AgMn2Pd6 in No. 12, (100) surface plane, 8.2 Å film | HSE03 (remark: not the ground state) | net spin moment 1.11 μB per atom
AlCrFe2 in No. 123, (110) surface plane, 7.8 Å film | r2SCAN meta-GGA (remark: doubtful) | net spin moment 0.69 μB per atom
Co5Fe in No. 189 | DFT (PBEsol) | net spin moment 1.70 μB per atom
Fe5Pt4Pd in P2/m | vdW-DF | net spin moment 1.61 μB per atom
CuMg4O5 in No. 139, (110) surface plane, 8.4 Å film | r2SCAN+D4 | net spin moment 0.10 μB per atom
Co3IrMn4Rh4Si4 in No. 215 | DFT (PBEsol) | net spin moment 1.24 μB per atom
LiSe4TiV in No. 8, (010) surface plane, 6.9 Å film | DFT (PBEsol) | net spin moment 0.27 μB per atom
Mn4TiZr, (10-10) slab, about 12 Å thick, with Co for the outermost Mn | r2SCAN meta-GGA (remark: doubtful) | net spin moment 0.88 μB per atom
Ge6Ni6V in No. 191, (10-11) surface plane, 3.8 Å film | DFT (PBEsol) | net spin moment 0.09 μB per atom
Ni3CoPt2 in Pm | DFT (PBEsol) | net spin moment 0.74 μB per atom
Mn2ZnZr3 in No. 123, (110) surface plane, 4.5 Å film | r2SCAN meta-GGA | net spin moment 0.47 μB per atom
AlCoHfIr in No. 216, (110) surface plane, 6.5 Å film | HSE06 hybrid DFT | net spin moment 0.28 μB per atom